Computed values

Crystal	Space group	System	Functional	Remark	Result
Fd-3m Ge_(1−x)Bi_x with x = 0.781% (3.4×10²⁰ substitutional Bi atoms per cm³)	-	periodic charge-neutral doping, pristine r2SCAN lattice constants, SOC not included, using the L-valley conduction band edge	r²SCAN	not checked against measurements	doped-to-undoped band velocity ratio at the Fermi surface, corrected for supercell band folding 0.98; Fermi-surface spectral weight of the unfolded band 96 %; Bi band character at EF 4.2 %; host band weight on the substitution site before doping (at the Fermi surface) 0.8 %
an N dangling bond (backed by three Ga) with added H near the interface of SiO2 on GaN(1-100)	-	0.9 Å into the GaN from interface 2	r²SCAN	one site in one model; this method missed its lab check	length of the N-H bond, charge 0 1.024 angstrom; harmonic wavenumber of the N-H stretching vibration for charge state 0 3395 cm-1; anharmonic N-H stretch wavenumber, charge state 0 3247 cm-1; N-D stretch frequency in the harmonic approximation, charge state 0 2481 cm-1; anharmonically corrected N-D stretch wavenumber for charge state 0 2401 cm-1
Si₂W	No. 139	C11b crystal, shear plane (110), shear direction [11̄1], cell otherwise free to relax	r²SCAN	-	normal strain εn across the shear plane at γ = 1.4% 0.0 %; normal strain εn across the shear plane at γ = 3.5% 0.1 %; normal strain εn across the shear plane at γ = 7% 0.4 %; normal strain εn across the shear plane at γ = 10.5% 0.9 %; normal strain εn across the shear plane at γ = 14% 1.5 %; normal strain εn across the shear plane at γ = 17.5% 2.2 %
gaseous AlCl2(NH3)⁺	-	singlet, cation of: amminedichloroaluminium	ωB97X-D3(BJ)	-	E_ZPE 1.171 eV; maximum harmonic wavenumber ν̃_max 3523 cm-1
one additional Sn atom in an sp²-bonded amorphous BN network	-	charge state +1, EF at midgap, averaged over the lowest-energy site of each cell	r²SCAN	not checked against measurements; the glass is a bond-switching model; the glass settled further in some cells; charge or spin leaves the guest in some cells	dissolution energy relative to bulk Sn 0.92 eV; solution energy with a gas-phase Sn atom as reference -2.21 eV
rutile-phase TiO₂ containing 2 Al in place of Ti and 1 vacant O site per 8 formula units	-	lowest-energy configuration found, (100) film under -2% biaxial strain, space group P1, ideal rutile axes	r2SCAN+rVV10	not checked against measurements	lattice parameter a 4.642 angstrom; unit-cell dimension b 4.444 angstrom; c lattice parameter 2.895 angstrom; Vf.u. 29.84 Å3; max. cell-angle deviation from 90° 1.6 °
diamond cubic Si	-	nearest-neighbor Nᵢ–Nᵢ pair, charge 0, atom: Si with 2 N at 1.73 to 1.76 Å and 3 Si at 2.31 to 2.48 Å, 1.7 Å from the defect	PBEsol ΔSCF on r2SCAN geometries	such values missed their lab check; one k-point can split like atoms by about 0.3 eV; the frozen core may make Si's shifts 10 to 20% too large; r2SCAN's shift here is within 25% of that measured for like bonds	Si 2p binding energy shift with respect to the pristine bulk 0.79 eV
a-ZrO₂	-	reaction Zr-O + H2 → Zr-H + H-O of one molecule with one Zr-O bond, attack on the Zr of an ZrO7 unit at one 2.01 Å bond chosen for a low saddle point, leaving O shared by 2 Zr with a bridging angle of 150°	PBE0-D3(BJ) on r2SCAN+rVV10 geometries	a learned potential made the glass; the attacked bond doesn't fully break	computed E_LUMO − E_HOMO at Γ for the TS cell 5.43 eV; computed product-state energy gap of the cell at the Gamma point 5.22 eV
methylated a-SiO₂ representing SiOCH, with surface densities of 2.8 nm⁻² for Si-CH₃ and 1.4 nm⁻² for OH	-	GeH4 adsorbed, 1.45 nm² periodic slab model	transition-state theory on r2SCAN+rVV10	not checked against measurements; one patch of a glass that a learned potential made; the slab may have a lower form	Arrhenius activation energy for molecular desorption (250 °C) 0.18 eV; log10 of the frequency factor for molecular desorption in s⁻¹ at 250 °C 13.8; log10 of the molecular desorption rate constant in s⁻¹ at 150 °C 11.7; log10 of the molecular desorption rate constant in s⁻¹ at 250 °C 12.1; log10 of the molecular desorption rate constant in s⁻¹ at 350 °C 12.4; log10 of the molecular desorption rate constant in s⁻¹ at 450 °C 12.5
transition state in the aqueous cleavage of the Ti-N bond of Ti(OH)3-NHTi(OH)3 (a cluster model of the oxidised surface of a nitride of Ti) by water (helped by NH3)	-	3 further explicit waters, etchant at 1 mol/L, hydrolysis; at this point: Ti-N breaks	B3LYP-D4/C-PCM	-	internuclear distance of the scissile Ti–N bond to the leaving group 3.114 angstrom; absolute value of the imaginary frequency 85 cm-1
clean Ru(0001)	-	reaction HCOOH → CHO2* + H* (by C-H scission), 1.01 nm² periodic slab model	rev-vdW-DF2//r2SCAN+rVV10	r2SCAN+rVV10 missed its lab check on barriers; a lower path may exist; the saddle may be that of another motion	energy barrier with respect to the adsorbed state 0.35 eV; apparent activation energy relative to the separated reactants -0.48 eV
cubic AlAs	-	Zr_Al, chemical potentials referenced to the elemental phases	r2SCAN with HSE06 band edges	not checked against measurements	formation energy (EF = Eg/2) 0.64 eV; thermodynamically stable charge state at EF = E_VBM + Eg/2 1 e
beta-N₄Si₃	No. 176	nearest-neighbor Si_N–Hᵢ pair, charge -1, spin 1/2, on the N site with 3 Si at a mean 1.74 Å, about C1 symmetry, nucleus: Si with 4 N at 1.70 to 1.74 Å, 4.05 Å from the atom with the most spin	r2SCAN on HSE06 geometries	this charge is never the stable one; the isotropic part lacks core polarization	isotropic HFCC of ²⁹Si -18.6 MHz; ²⁹Si anisotropic hyperfine parameter b (with A∥ = a + 2b) -0.87 MHz
aqueous half-reaction [VO3Cl]²⁻ + H2O + H⁺ + e⁻ ⇌ [VOCl(OH)3]²⁻	-	-	PBE0-D3(BJ)/SMD//B3LYP-D4 with no outer waters	the same calculation in ωB97M-V/SMD missed its lab check; the method's mean absolute error on like measurements is 0.38 V	standard-state reduction potential referenced to SHE 0.42 V
gas-phase dissociative ionization e⁻ + PtMe(cod) → Pt(cod) + CH3⁺ + 2 e⁻	-	cod: 1,5-cyclooctadiene	B2GP-PLYP-D3(BJ)//ωB97X-D3(BJ)	not checked against measurements	0 K thermochemical limit for the reaction 12.40 eV
amorphous InGaZnO₄ with a low mass density of 5.53 g cm⁻³	-	In atom (bonded to 5 O; 2.45 Å from the defect) at an O vacancy holding two H (charge +2; as one H on metal and a hydroxyl; the missing O was bonded to 1 In, 1 Ga and 1 Zn; nearest metals Zn at 1.9 Å, In at 2.1 Å, Ga at 2.7 Å, Zn at 3.4 Å and Zn at 3.4 Å)	r²SCAN	such values missed their lab check, which had only other elements; a learned potential made the glass	quadrupole coupling constant C_Q of ¹¹⁵In 184 MHz; EFG asymmetry parameter η 0.75
reactant complex (RC) for PtCl₂(CO)₂ + HN(CH₃)₂ → Pt(N(CH₃)₂)Cl(CO)₂ + HCl (protolysis, gas phase)	-	singlet state	PW6B95-D3(BJ)//ωB97X-D3(BJ)	not checked against measurements	relative enthalpy ΔH at 298 K (isolated reactants taken as zero) -25.0 kJ/mol
the reaction SiH3N(CH3)2* → SiH2N(CH3)2* + H* on Co/Si-terminated CoSi(100) precovered with 1.3 iPr-amd per nm²	-	1.56 nm² cell, iPr-amd: N,N'-diisopropylacetamidinate	rev-vdW-DF2	this method missed its lab check on clean surfaces' barriers; the clean surface's cell may differ in width	ΔETS relative to the clean surface (gas-phase reference for both) 0.82 eV
RuAl(110) with a terrace Br coverage of 1.0 nm⁻²	-	etch step *Al + *Br → AlBr(g) (the Al is an adatom, and takes Br from the terrace), in-plane supercell area: 1.00 nm2	r2SCAN+rVV10	r2SCAN+rVV10's magnetism here may be an artefact	ΔZPE of the barrier -0.01 eV; ZPVE correction to the reaction energy to the isolated products -0.05 eV
loss of Cl⁻ from SiCl₂I₂ on gas-phase electron attachment to leave neutral SiClI₂	-	-	PBE0-D3(BJ)//ωB97X-D3(BJ)	not checked against measurements	0 K thermochemical limit for the reaction 0.78 eV
Co	No. 194	uniaxial tension along [21̄1̄0] superimposed on a constant hydrostatic tensile stress of 2 GPa, other stress components relaxed, stress and strain relative to the hydrostatic state	PBEsol	-	ρv² of the slowest elastic wave at 7.5% elongation 19.4 GPa
splitting of a free HCO molecule into neutral CH and O fragments	-	-	PBE0-D3(BJ)//ωB97X-D3(BJ)	not checked against measurements	D_0 8.38 eV
Cu₄Na₃S₄	No. 55	r2SCAN-optimized geometry with lattice parameters c < a < b	LAK	-	ballistic conductance per unit area across the (001) plane 0.343 ×10¹⁵ S/m²; ballistic conductance per unit area across the (100) plane 0.0276 ×10¹⁵ S/m²; ballistic conductance per unit area across the (010) plane 0.0204 ×10¹⁵ S/m²; ballistic conductance per unit area across the (110) plane 0.0267 ×10¹⁵ S/m²; ballistic conductance per unit area across the (101) plane 0.306 ×10¹⁵ S/m²; ballistic conductance per unit area across the (011) plane 0.333 ×10¹⁵ S/m²
the second transition state in the aqueous cleavage of the Ge-O bond of GeF3-OSiH3 (a cluster model of SiGe's oxide) by HF with H3O⁺	-	3 further explicit waters, etchant at 1 mol/L, its parts already together, associative path; at this point: Ge-O forms and H transfer	B3LYP-D4/C-PCM	-	internuclear distance of the scissile Ge–O bond to the leaving group 1.828 angstrom; absolute value of the imaginary frequency 36 cm-1; r(Ge–O, forming) 2.976 angstrom; entering group–reaction centre–leaving group angle 75 °
a shorted capacitor of wurtzite Zn0.67Mg0.33O (0001) between N-ended TiN(111) electrodes	-	8 cation planes thick, ordered alloy with zigzag chains of the rarer cation, rock-salt TiN strained to fit the film, abrupt single-domain model, at the interface that the polarization points toward	r2SCAN+rVV10	not checked against measurements; the electrode is strained by up to 6.1%; an electrode reconstructed	number of contacts per unit area between film Zn and electrode N atoms 7.3 per nm²; length of the shortest contact between zinc in the film and nitrogen in the electrode 2.06 angstrom; ⟨d⟩ of Zn(film)–N(electrode) contacts 2.14 angstrom; number of contacts per unit area between film Mg and electrode N atoms 7.3 per nm²; length of the shortest contact between magnesium in the film and nitrogen in the electrode 2.29 angstrom; ⟨d⟩ of Mg(film)–N(electrode) contacts 2.31 angstrom
ZrO₂:Ti (Pca2₁, Ti on 6.25% of cation sites)	-	(111) film, +2% biaxial strain, Zr₃₀Ti₂O₆₄ SQS cell, single domain, axis 1 = long axis, axis 3 ∥ P (fluorite reference)	r2SCAN+rVV10	-	clamped-ion piezoelectric coefficient e33 0.62 C/m2; ion-relaxation contribution to e33 -2.61 C/m2; clamped-ion elastic stiffness constant c33 417 GPa
CH₃CH₂CH₃(ads) → CH₃CH₂CH₂(ads) + H(ads) on Si-terminated TaSi₂(101̄2)	-	-	harmonic transition-state theory on r2SCAN+rVV10//rev-vdW-DF2	the same calculation in rev-vdW-DF2 missed its lab check on barriers	base-10 logarithm of the forward reaction rate constant in s⁻¹ at 200 °C -0.6; base-10 logarithm of the forward reaction rate constant in s⁻¹ at 300 °C 1.4; base-10 logarithm of the forward reaction rate constant in s⁻¹ at 400 °C 2.9; log10 of the reverse rate constant in s⁻¹ at 300 °C, per site at unit coverages -1.0; log10 of the reactive sticking probability at 300 °C -10.8
zinc-blende GaAs	F-43m	Nb on Ga's site, neutral, 2 unpaired electrons, 1e20 defects/cm³	r2SCAN + T-matrix and Boltzmann transport	this method missed its lab check; leaves out scattering by the defect's spin or reorientation	avg. phonon-defect scattering rate (ΔM only, f = 0.5 THz) 0.0012 ns⁻¹; avg. phonon-defect scattering rate (ΔM only, f = 1 THz) 0.026 ns⁻¹; avg. phonon-defect scattering rate (ΔM only, f = 1.5 THz) 0.24 ns⁻¹; avg. phonon-defect scattering rate (ΔM only, f = 2 THz) 2.3 ns⁻¹; avg. phonon-defect scattering rate (ΔM only, f = 3 THz) 3.4 ns⁻¹; avg. phonon-defect scattering rate (ΔM only, f = 4 THz) 0.63 ns⁻¹
In-Zn-O in the amorphous phase (In:Zn at. ratio 1:1)	-	Zn atom (bonded to 4 O; 3.70 Å from the defect) at an O vacancy holding two H (charge +2; as one H on metal and a hydroxyl; the missing O was bonded to 2 In and 1 Zn; nearest metals Zn at 1.9 Å, In at 2.0 Å, In at 2.3 Å, In at 3.2 Å and In at 3.4 Å)	r²SCAN	not checked against measurements; a learned potential made the glass; without the cell's charged background, about 0.2 eV higher per unit of positive charge; with the core hole its sign may differ	ΔEB(Zn 1s, initial state) with respect to the pristine-film Zn average -0.09 eV; Zn 1s binding energy shift in the initial-state approximation, relative to the same atom without the defect 0.01 eV
reactant complex (RC) for the ligand-exchange reaction CuI + Si₂H₆ → CuH + SiH₃SiH₂I in the gas phase	-	singlet state	r2SCAN-D4//ωB97X-D3(BJ)	not checked against measurements	relative enthalpy ΔH at 298 K (isolated reactants taken as zero) -124.5 kJ/mol
one manganese atom on an unsupported 1H-phase WSe₂ monolayer with one selenium vacancy on the upper side	-	adatom arriving from the upper side, at its relaxed position	r2SCAN+rVV10	this method missed its lab check	z − z_mid, with z_mid the mid-plane of the sheet 1.85 angstrom
rhombohedral AlLaO₃	-	V_Al, charge -3, atom: O with 1 Al at 1.81 Å and 4 La at 2.39 to 2.73 Å, 2.1 Å from the defect	PBEsol ΔSCF on r2SCAN geometries	such values missed their lab check	O 1s binding energy shift with respect to the pristine bulk -1.13 eV